DFT results

Calculations on a surface Al atom (bonded to 3 O, and to C of the adsorbate; 0.5 Å above the adsorbate-free surface's top heavy atom) beside reacted ZrCp(NMe2)3 (split into C6H18N3Zr (on Al and O) and C5H5 (on Al)) on bare, unpassivated (0001) surface of the α polymorph of Al2O3 (adsorbed at an areal density of 0.73/nm²) with r2SCAN+rVV10 (remark: other products may be lower) yield a shortest Al–O bond length of 1.74 Å, a longest Al-O bond distance of 1.77 Å and an interatomic distance of the Al-C bond (substrate to adsorbate) of 2.05 Å.